Computed values

| Compound | Space group | Functional | Remark | Formation enthalpy [eV per atom] |
|---|---|---|---|---|
| HfRuTi2O8 | P422, tetragonal | BLYP | doubtful: it includes the strain energy of another functional's geometry | -2.58 |